First-principles data

1. amorphous 1:1:4 indium-gallium-zinc oxide, In atom (bonded to 6 O; 2.70 Å from the defect) at an O vacancy holding two H (charge +2; as one H on metal and a hydroxyl; the missing O was bonded to 2 In and 2 Zn; nearest metals In at 1.9 Å, Zn at 2.1 Å, Zn at 2.2 Å, Ga at 3.1 Å and In at 3.2 Å): DFT-r2SCAN (remark: not checked against measurements; a learned potential made the glass; without the cell's charged background, about 0.2 eV higher per unit of positive charge; with the core hole its sign may differ) initial-state In 1s binding-energy shift (relative to its element's mean in the defect-free film) 0.15 eV, initial-state In 1s binding-energy shift (relative to the same atom without the defect) 0.34 eV
2. CoSi (space group P213), free-standing 0.76 nm thick (111) film, 12 atomic layers, unlike faces with the top one Co-terminated and cut 0.71 Å above the next Si layer, with 3 F atoms/nm² adsorbed in an ordered layer on the top face: RPBE on rescaled r2SCAN geometries (remark: functionals differ widely on its moments) density of states at the Fermi level (per atom of the conductor) 0.675 states/(eV atom)
3. monoclinic zirconia (space group P2_1/c, No. 14), La-vacancy pair (La_Zr–V_O), charge +2, spin 1/2, on the O site with 3 Zr at a mean 2.09 Å, about C1 symmetry, nucleus: Zr with 7 O at 2.07 to 2.22 Å, 4.37 Å from the atom with the most spin: DFT-HSE06 (remark: the isotropic part lacks core polarization) axial ⁹¹Zr hyperfine coupling b (A∥ = a + 2b) -1.05 MHz
4. CH3OH* dissociation into CH3* and OH* on Mo(110) with 2.7 preadsorbed CH2CHCH2 per nm², 1.12 nm² cell: harmonic transition-state theory on r2SCAN+rVV10//rev-vdW-DF2 (remark: the same calculation in rev-vdW-DF2 missed its lab check on clean surfaces' barriers; any barrier to entering the layer is left out; only an estimate, as no saddle converged) log10 of the reaction probability per collision from the gas (300 °C, if the layer doesn't block it) -1.7
5. BN (space group F-43m), C on N's site next to Si on B's site, charge +1, spin 1/2, about C3v symmetry, nucleus: N with 4 B at 1.56 Å, 4.24 Å from the atom with the most spin, mean of 3 alike: DFT-HSE06 (remark: probably depends on the cell's size) isotropic ¹⁴N hyperfine coupling a 0.75 MHz, axial ¹⁴N hyperfine coupling b (A∥ = a + 2b) 1.02 MHz, quadrupole coupling eQVzz/h of ¹⁴N 0.18 MHz, field-gradient asymmetry η 0.06, net spin on the atom (in its Voronoi cell) 0.015 electrons, net s spin on the atom (in its PAW sphere) 0.001 electrons
6. α-quartz SiO2(10-10) surface with 7.6 vicinal Si-OH groups per nm², etch step (*O)3Si(OH) + HF(g) + NH3(g) → (*O)2SiF(OH) + *OH + NH3(g) (HF breaking the Si-O back bond, with NH3 as the proton's relay), 1.31 nm² cell: rev-vdW-DF2//r2SCAN+rVV10 (remark: r2SCAN+rVV10 missed its lab check on barriers; a higher saddle may lie on the way; a proton is already shared or passed in the adsorbed state) activation barrier (from the adsorbed state) 1.89 eV
7. cleavage of WOF4* into WOF3* + F* on a tetragonal WSi2(112) slab terminated by Si and pre-covered by 4.8 CH3 per nm², 1.24 nm² cell: r2SCAN+rVV10//rev-vdW-DF2 (remark: the same calculation in rev-vdW-DF2 missed its lab check on clean surfaces' barriers; the layer rearranges into a higher form than its reference, and a lower one may exist) activation barrier from the adsorbed reactant 1.38 eV, energy of the transition state relative to the gas-phase reactant 0.98 eV
8. hexagonal gallium nitride, B-N pair (B_Ga–N_i), charge +1, Cs symmetry, local vibrational mode: the 3rd highest of 8: DFT-r2SCAN isotope shift of the harmonic wavenumber (¹⁰B in place of ¹¹B at the defect's B) 21.4 cm-1
9. reaction H2* + Cl* → HCl* + H* on Si/Ti-terminated Ti5Si3(0001): rev-vdW-DF2 (remark: not checked against measurements; the program warned about an electronic state) reaction energy (each species adsorbed separately) 1.39 eV
10. substrate-free HfO2 film 6 cation layers thick, cut parallel to the (001) plane of the monoclinic P21/c crystal, 2×1 cell, bare, doped with 1 Ce for Hf per 53 Å² cell, dopants in the middle layers: r2SCAN on r2SCAN+rVV10 geometries (remark: not checked against measurements) solution energy (taking up fluorite CeO2 and giving off monoclinic HfO2) 0.874 eV per Ce, magnitude of the change on doping in the vacuum-level step 0.01 eV
11. added oxygen atom in amorphous Cu50Ta50, mean over cells, without zero-point energy: RPBE on rescaled r2SCAN geometries (remark: not checked against measurements; the glass itself settled at a site, which makes this unsure; a most stable site has a host atom moved to another place, and a lower one may have been missed; a learned potential made the glass) solution energy at the most stable site (per atom, from triplet O2 gas) -3.45 eV
12. amorphous Ga2O3, O atom (bonded to 3 Ga; 2.41 Å from the defect) at an O vacancy with one H 2.6 Å away (charge -1; as H on metal; the missing O was bonded to 4 Ga; the metals nearest to the vacant site are Ga at 1.5 Å, Ga at 1.8 Å, Ga at 2.3 Å, Ga at 2.3 Å and Ga at 3.3 Å): DFT-r2SCAN (remark: such values missed their lab check; a learned potential made the glass; metals trap two of the electrons) quadrupole coupling C_Q of ¹⁷O 5.63 MHz, field-gradient asymmetry η 0.45
13. cyclo[CCHCHCHCH] adsorbed on Si-terminated Mo3Si(110) precovered with 20.7 Si per nm², 1.35 nm² cell: rev-vdW-DF2 (remark: the surface itself rearranges; the layer rearranges into a lower form than its reference; an adsorbed state may be short-lived; the layer is metastable) net Bader charge on the adsorbate -1.28 e, work function change on adsorption -0.26 eV, highest harmonic wavenumber of the adsorbate 3131 cm-1
14. ZrO2 in the polar orthorhombic Pca2_1 structure with N substituted on 3.12% and Cl on 3.12% of the anion sites, stress-free, Zr32O60N2Cl2 cell, single domain, axis 1 the long one and 3 along the polarization as counted from fluorite: r2SCAN+rVV10 (remark: not checked against measurements) elastic constant C11 363 GPa, elastic constant C22 363 GPa, elastic constant C33 359 GPa, elastic constant C23 121 GPa, elastic constant C13 101 GPa, elastic constant C12 140 GPa
15. a-HfO2 (6.7 OH/nm²), intact adsorbed MeSO3H, coverage 0.84 per nm²: r2SCAN on r2SCAN+rVV10 geometries (remark: one small patch, and a learned potential made the glass; at best metastable, as a reacted form is lower) shift of the vacuum level by the adsorbate (relative to the adsorbate-free surface) 0.60 eV
16. zinc-blende silicon carbide, Ru-for-Si substitution (Ru_Si), 3C polytype, charge +1, spin 1/2, about D2d symmetry, nucleus: Si with 4 C at 1.88 to 1.90 Å, 3.12 Å from the atom with the most spin, mean of 8 alike: DD-PBE0 on HSE06 geometries net spin on the atom (in its Voronoi cell) 0.005 electrons
17. bare Ge(100) in the p(2×2) buckled-dimer reconstruction, surface Ge atom (bonded to 3 Ge, and to N of the adsorbate; 0.4 Å below the adsorbate-free surface's top heavy atom) beside the adsorbed product of the step SiH2(NEt2)2 → SiH2(NEt2)* + NEt2*, coverage 0.78 per nm²: r2SCAN+rVV10 (remark: the product may have lower forms) shortest bond length Ge-Ge 2.46 Å, longest bond length Ge-Ge 2.50 Å, bond length Ge-N (to the adsorbate) 1.87 Å
18. gas-phase ligand-exchange reaction TaI5 + SiCl4 → TaClI4 + SiCl3I: ωB97X-D3(BJ) Ta-Cl distance (new bond in the first product) 2.31 Å, Ta-Cl Mayer bond order (new bond in the first product) 1.17, Hirshfeld charge on the Ta in the first product 0.38 e, Si-I distance (new bond in the second product) 2.39 Å, Si-I Mayer bond order (new bond in the second product) 1.24, Hirshfeld charge on the Si in the second product 0.29 e
19. Ga-Zn-O in the amorphous phase (Ga:Zn at. ratio 1:5), O atom (bonded to 1 Ga and 2 Zn; to 1 Ga and 3 Zn without the defect; 3.01 Å from the defect) at an O vacancy (charge +2; the missing O was bonded to 2 Ga and 1 Zn; nearest metals Zn at 2.3 Å, Ga at 2.9 Å, Ga at 2.9 Å, Zn at 3.0 Å and Zn at 3.2 Å): DFT-r2SCAN (remark: not checked against measurements; a learned potential made the glass; includes a lasting rearrangement of the glass; without the cell's charged background, about 0.2 eV higher per unit of positive charge; with the core hole its sign may differ) initial-state O 1s binding-energy shift (relative to its element's mean in the defect-free film) -0.16 eV, initial-state O 1s binding-energy shift (relative to the same atom without the defect) -0.76 eV
20. cluster of 2 Sb atoms on Ru(0001) precovered with 0.25 ML of O at hcp sites in a (2×2) pattern, unreacted with the surface: RPBE (remark: the same calculation in r2SCAN+rVV10 missed its lab check; rests on an intact structure that is metastable against reacting with the surface) energy of the heaped or upright form less the flat-lying form 2.43 eV
21. IGZO (space group P2/m, No. 10), N-Sn pair (N_O–Sn_In), with its cations ordered, on the In site with 6 O neighbours at a mean 2.19 Å and the O site with 3 In + 1 Zn neighbours at a mean 2.12 Å, net spin 2 μB at charge +2 and 1 μB at charge +1, in a metastable form at charge +1: DD-r2SCAN + one-dimensional multiphonon theory with HSE06 coupling (remark: one charge is never the lowest (negative U); the pair isn't bound at some charges; from an extrapolated curve; such values missed their lab check badly, and real capture can be far faster) direct multiphonon capture cross-section at 300 K (hole capture at charge +1) 3.5e-18 cm²
22. decomposition of surface-bound RhF6 to surface-bound RhF5 and F on Si-terminated MnP-type RhSi(011) (b < a < c) bearing a Cl precoverage of 7.6 per nm², 1.58 nm² cell: optB88-vdW//rev-vdW-DF2 (remark: the same calculation in rev-vdW-DF2 missed its lab check on clean surfaces' barriers; the layer rearranges into a higher form than its reference, and a lower one may exist) energy of the transition state less that on the clean surface, both relative to the gas 1.97 eV
23. bixbyite indium oxide, O-O pair (O_i–O_i), charge -2, C1 symmetry, local vibrational mode: the 3rd highest of 5: DFT-r2SCAN share of the mode's kinetic energy (on an O 2.64 Å from the defect's O) 0.03
24. w-aluminum nitride, Ge-S pair (Ge_Al–S_N), in its lowest form at each charge: DFT-HSE06 (remark: not checked against measurements) change in formation energy at a hydrostatic volume change of -1.5% (charge 0) 351 meV, change in formation energy at a hydrostatic volume change of +1.5% (charge 0) -345 meV, change in formation energy at -2% biaxial strain in the (001) plane (charge 0) 534 meV, change in formation energy at +2% biaxial strain in the (001) plane (charge 0) -560 meV, change in formation energy at -1% strain under uniaxial stress along [100] in the most favourable orientation (charge 0) 93 meV, change in formation energy at +1% strain under uniaxial stress along [100] in the most favourable orientation (charge 0) -107 meV